DFT results

According to transition-state theory on HSE06-D3(BJ)//r²SCAN+rVV10, the reaction [C6H5N]H* + Hf(NMe2)4 → [C6H5N]Hf(NMe2)3* + HNMe2 (Hf(NMe2)4 = tetrakis(dimethylamido)hafnium) at a full inhibitor layer of aniline (bound by aniline + OH* → C6H6N* + H2O; 4.2 per nm²), less one molecule per cell, on a-HfO2 slab with 6.7 surface OH per nm² (at a gas pressure of 10 Pa, in a 1.19 nm² simulation cell) (remark: not checked against measurements; one patch of a glass that a learned potential made; with estimated vibrations) has a log10 of the net rate per site in s⁻¹, ignoring competing reactions (150 °C) of -11.2, a log10 of the net rate per site in s⁻¹, ignoring competing reactions (250 °C) of -10.2 and a log10 of the net rate per site in s⁻¹, ignoring competing reactions (350 °C) of -9.5.
At the LAK on r²SCAN geometries level, a Ga atom (bonded to 5 O; 2.67 Å from the defect) at interstitial H (charge -1; as a hydroxyl; nearest metals Ga at 2.4 Å, Ga at 2.5 Å, In at 2.6 Å, Ga at 2.7 Å and In at 2.9 Å) in amorphous In-Ga-Zn oxide (In:Ga:Zn = 1:4:1) (remark: such values missed their lab check; a learned potential made the glass; metals trap two of the electrons, and in HSE06 such forms are almost never as stable as charge +1; includes a lasting rearrangement of the glass) shows a quadrupole coupling C_Q of ⁷¹Ga of 24.7 MHz.
At the ωB97M-V//ωB97X-D3(BJ) level, the gas-phase dissociative electron attachment e⁻ + GaMe2(CH2tBu) → GaMe2 + CH2tBu⁻ (remark: not checked against measurements) shows a thermochemical threshold energy at 0 K of 3.01 eV.
According to harmonic transition-state theory on rev-vdW-DF2, the reaction Al(N(CH3)2)* → Al* + N(CH3)2* on Al/Ni-terminated NiAl(110) precovered with 6.4 O per nm² (periodic surface cell of 0.94 square nanometres) (remark: this method missed its lab check on clean surfaces' barriers; the surface itself rearranges; the search may have missed a lower arrangement of the layer) has a log10 of the forward rate constant in s⁻¹ (200 °C) of -3.5, a log10 of the forward rate constant in s⁻¹ (300 °C) of -0.8, a log10 of the forward rate constant in s⁻¹ (400 °C) of 1.1 and a log10 of the backward rate constant in s⁻¹ (300 °C, per site at unit coverages) of 6.7.